According to HSE06-D3(BJ)//r²SCAN+rVV10, the reaction Hf(NEtMe)4 → Hf(NEtMe)3* + NEtMe* (dissociative adsorption) on β-Si₃N₄(0001) without adsorbates (1.50 nm² cell) (remark: not checked against measurements) has an adsorption energy before reaction (negative if bound) of -6.52 eV and a reaction energy (from the separated reactants to the product, at the best site found) of -6.91 eV.